Computed values

When an O atom occupying a S lattice site (OS) in 4H-zinc(II) sulfide (P6₃mc) (2b site (1/3, 2/3, 0.44), under the growth conditions most favorable for the defect) is calculated with r²SCAN with HSE06 band edges, the charge-state 0 formation energy (E_F at the VB maximum) is 0.61 eV, the charge-state -1 formation energy (E_F at the VB maximum) is 4.14 eV and the charge-state -2 formation energy (E_F at the VB maximum) is 7.86 eV.
We ran r²SCAN with HSE06 band edges on a Ga vacancy defect (VGa) in CdGaAsS (R3m) (growth conditions most conducive to defect formation) and found that its charge-state +3 formation energy (E_F at the VB maximum) is 1.72 eV, its charge-state +2 formation energy (E_F at the VB maximum) is 2.53 eV, its charge-state +1 formation energy (E_F at the VB maximum) is 2.77 eV, its charge-state -1 formation energy (E_F at the VB maximum) is 4.18 eV, its charge-state -2 formation energy (E_F at the VB maximum) is 4.65 eV and its charge-state -3 formation energy (E_F at the VB maximum) is 5.91 eV.
We ran r²SCAN+rVV10 on the (0001) Bi₃In₃S₈ surface (R3̄m) (terminated by half a plane of In over In and 4 S) and found that its direction-averaged surface stress (tensile positive) is 1.0 N/m.
When the (101) Sm₃OsO₇ surface (Cmcm) (terminated by half a plane of O over O and O) is calculated with r²SCAN (remark: 4f levels left out), the filled surface-state level above E_v is 0.70 eV, the depth of empty surface states below the conduction band minimum is 0.19 eV and the direction-averaged surface stress (tensile positive) is 1.3 N/m.
When a Ta atom occupying a Li lattice site (TaLi) in ferroelectric LN (R3c) (growth conditions most conducive to defect formation) is calculated with r²SCAN with HSE06 band edges (remark: further charges may be stable), the charge-state +4 formation energy (E_F at the VB maximum) is -14.42 eV and the charge-state +3 formation energy (E_F at the VB maximum) is -10.32 eV.
We ran r²SCAN on the (101̄0) Ti₃NbAl₂C₂ surface (P3m1) (terminated by Al (out of TiNbAl) over 2 Ti (out of Ti₂Al) and 2 C) and found that its vacuum work function is 4.09 eV.
We ran r²SCAN on the (101̄0) κ-Zr₉Mo₄B surface (terminated by 2 Zr over 2 Zr and B) and found that its vacuum work function is 3.42 eV.
When a Mg atom occupying a Ga lattice site (MgGa) in Ga₂SbP (I4̄2d) (growth conditions most conducive to defect formation) is calculated with r²SCAN with HSE06 band edges, the charge-state 0 formation energy (E_F at the VB maximum) is 1.06 eV and the charge-state -1 formation energy (E_F at the VB maximum) is 1.09 eV.
When a Cl atom occupying an O lattice site (ClO) in LiCuCO₃ (P2₁/c) (Wyckoff position 4e at (0.14, -0.0, 0.32)) is calculated with DD-RSH-CAM, the charge-state transition level (+/0) referenced to the VBM is 1.89 eV, the donor ionization energy (+/0) is 3.64 eV, the acceptor ionization energy (0/-) is 3.00 eV and the charge-state transition level (0/-) under the CBM is 2.53 eV.
We ran r²SCAN+rVV10 on Bi₃Te₄ (R3̄m) and found that its energy cost of exfoliation per unit area (ΔE_exf) is 20.7 meV Å⁻², its energy of exfoliation is 54 meV atom⁻¹, its N(E_F) of the monolayer is 0.53 per eV per atom, its monolayer work function is 4.36 eV and its out-of-plane distance between a layer's outermost nuclei is 10.72 Å.
We ran r²SCAN on the (0001) surface of Nb6Zn7 (R-3m) (ending in Nb over Zn) and found that its vacuum work function is 3.93 eV.
When HfO2 (phase not stated) is measured, the formation enthalpy is -271 kcal/mol (298 K). When cubic hafnium dioxide (Fm3̄m) is calculated with r²SCAN, the E_f is -3.72 eV per atom.
We ran r²SCAN on a complex of substitutional Sb and substitutional B (SbGe–BGe) in diamond-cubic germanium and found that its pairing energy (B_Ge[-] + Sb_Ge[+] -> (B_Ge–Sb_Ge)[0], positive if bound) is 0.40 eV.
We ran HSE06 on a Mg atom occupying a B lattice site (MgB) in cubic boron nitride and found that its charge-state transition level (+/0) referenced to the VBM is 0.07 eV, its donor ionization energy (+/0) is 5.72 eV, its acceptor ionization energy (0/-) is 0.62 eV and its charge-state transition level (0/-) under the CBM is 5.18 eV.
When a S atom occupying an As lattice site (SAs) in icosahedral boron arsenide (B₆As) is calculated with r²SCAN with HSE06 band edges, the emission bandwidth at 300 K for hole capture by a center of charge 0 is 0.35 eV.
We ran r²SCAN with HSE06 band edges on interstitial H in AgCu2AsS4 (I-42m) (in the growth that favours it most) (remark: further charges may be stable) and found that its charge-state +1 formation energy (E_F at the VB maximum) is 1.03 eV, its charge-state 0 formation energy (E_F at the VB maximum) is 1.73 eV and its charge-state -1 formation energy (E_F at the VB maximum) is 2.36 eV.
We ran DD-RSH-CAM on a H interstitial (Hᵢ) in MgGeP₂ (magnesium germanium phosphide) (I4̄2d) and found that its charge-state transition level (+/-) referenced to the VBM is 1.66 eV and its charge-state transition level (+/-) under the CBM is 0.57 eV.
We ran r²SCAN+rVV10 on the (010) HgIn₄Te₃ surface (Pmn2₁) (terminated by In₂Te₂ over Te) and found that its surface energy is 0.31 J/m^2.
When Al on Si's site in La3AgSiSe7 (P63) is calculated with r²SCAN with HSE06 band edges (remark: further charges may be stable), the acceptor ionization energy (0/-) is 0.22 eV and the charge-state transition level (0/-) under the CBM is 2.14 eV.
We ran r²SCAN on the (001) Sr₇Os₄O₁₉ surface (C2/m) (terminated by Sr over O) and found that its surface energy is 0.81 J/m^2.
We ran r²SCAN on the (001) Sc₃Se₂S surface (Immm) (terminated by Se over Sc) and found that its surface energy is 0.74 J/m^2.
When a Cl atom occupying a S lattice site (ClS) in Rb₂Pt₃S₄ (Fmmm) is calculated with r²SCAN+rVV10 with HSE06 band edges, the unpaired electron count at charge +1 is 0.00, the unpaired electron count at charge 0 is 1 and the unpaired electron count at charge -1 is 0.00.
We ran r²SCAN on the (101̄0) Ba₃CaIr₂O₉ surface (P3̄m1) (terminated by half a plane of O over O) and found that its surface energy is 1.54 J/m^2.
When a native O interstitial (Oᵢ) in gurimite (barium orthovanadate) is calculated with r²SCAN with HSE06 band edges, the charge-state transition level (2+/+) referenced to the VBM is 0.45 eV, the charge-state transition level (2+/+) under the CBM is 4.93 eV, the charge-state transition level (+/0) referenced to the VBM is 1.10 eV, the donor ionization energy (+/0) is 4.28 eV, the acceptor ionization energy (0/-) is 3.19 eV and the charge-state transition level (0/-) under the CBM is 2.19 eV.